crystal, space group, system, method, remark, result
m-zirconium oxide, -, "complex of a N-for-O substitution and a N-for-O substitution (N_O–N_O), charge +1, spin 1/2, on the O site with 3 Zr at a mean 2.09 Å and the O site with 3 Zr at a mean 2.09 Å, about C1 symmetry, nucleus: Zr with 5 O at 2.10 to 2.19 Å and 2 N at 2.11 to 2.21 Å, 2.11 Å from the atom with the most spin", HSE06 hybrid DFT, the isotropic part is numerically unsure by about 3 MHz; the isotropic part lacks core polarization, principal ⁹¹Zr hyperfine value (smallest in size) 1.84 MHz; principal ⁹¹Zr hyperfine value (middle in size) 6.55 MHz; principal ⁹¹Zr hyperfine value (largest in size) 6.79 MHz
surface reaction MoBr4_ad → MoBr3_ad + Br_ad on Si-terminated MoSi2(112) (tetragonal phase) in the presence of 8.1 coadsorbed Cl per nm², -, 1.24 nm² of surface per periodic cell, harmonic transition-state theory on r2SCAN+rVV10//rev-vdW-DF2, "the same calculation in rev-vdW-DF2 missed its lab check on clean surfaces' barriers; the layer has a lower arrangement that the search missed; the saddle has no imaginary mode on a rigid slab; the surface itself rearranges; the layer rearranges into a higher form than its reference, and a lower one may exist; may include a further rebuilding of the surface; may be too fast, as any rise to the separated fragments isn't counted", "log10 of the reaction probability per collision from the gas (300 °C, if the layer doesn't block it) -17.8"
atomic C adsorbed on Al/Co-terminated CoAl(110) precovered with 6.6 AlCl per nm², -, 0.91 nm² cell, RPBE//rev-vdW-DF2, the same calculation in rev-vdW-DF2 missed its lab check on clean surfaces, formation energy (against CH4(g) and H2(g)) 2.25 eV; change in adsorption energy from the clean surface (positive if weaker) 0.30 eV
HfZrO4, Pc, "N on O's site, on the O site with 2 Hf + 2 Zr neighbours at a mean 2.19 Å, net spin 1 μB at charge +4 and 0 μB at charge +3", HSE06 hybrid DFT, it has rearranged away from the named sites; one charge is never the lowest (negative U); such values missed their lab check, emission width at 0 K (electron capture at charge +4) 0.58 eV
amorphous Ga-Zn mixed oxide with a molar Ga-to-Zn ratio of 2:1, -, "O atom (bonded to 2 Ga and 1 Zn; 2.81 Å from the defect) at interstitial H (charge -1; as H on metal; nearest metals Ga at 1.5 Å, Ga at 2.5 Å, Ga at 2.8 Å, Ga at 3.0 Å and Ga at 3.1 Å)", HSE06 on r2SCAN geometries, such values missed their lab check; a learned potential made the glass; usually not the lowest form at this charge, quadrupole coupling C_Q of ¹⁷O 4.86 MHz
"β-Si3N4 (0001) surface with NH2 and NH densities of 6.0 and 6.0 nm⁻², respectively", -, "reaction N-H* + NiCp2 → N-Ni(C5H5)* + CpH (first ligand exchange), cell cross-section 1.50 nm² parallel to the surface", transition-state theory on HSE06-D3(BJ)//r2SCAN+rVV10, r2SCAN+rVV10 missed its lab check on barriers; a second program differs on some of this step's energies, "log10 of the rate constant of crossing the barrier in s⁻¹ (from the adsorbed state, 100 °C) -8.7; log10 of the rate constant of crossing the barrier in s⁻¹ (from the adsorbed state, 200 °C) -4.2; log10 of the rate constant of crossing the barrier in s⁻¹ (from the adsorbed state, 300 °C) -1.2; log10 of the rate constant of crossing the barrier in s⁻¹ (from the adsorbed state, 400 °C) 0.8"
amorphous In-Ga-Zn oxide (In:Ga:Zn = 2:1:3), -, "Zn atom (bonded to 4 O; 3.56 Å from the defect) at an O vacancy holding one H (charge +1; as H on metal; the missing O was bonded to 2 In and 2 Zn; nearest metals Zn at 2.0 Å, In at 2.3 Å, In at 2.3 Å, Zn at 3.0 Å and Zn at 3.1 Å)", r2SCAN meta-GGA, such values missed their lab check; a learned potential made the glass, quadrupole coupling C_Q of ⁶⁷Zn -25.4 MHz; field-gradient asymmetry η 0.53
"P21/c HfO2 with 6.25% of the cations replaced by Mg, charge-balanced by O vacancies at 3.12% site concentration", -, "in-plane cell vectors of the polar phase's (001) plane scaled by -2% biaxial strain, own orientation of lowest energy, one special quasi-random Hf30Mg2O62 cell", HSE06 on r2SCAN+rVV10 geometries, not checked against measurements, energy relative to the polar Pca21 film -56.5 meV per formula unit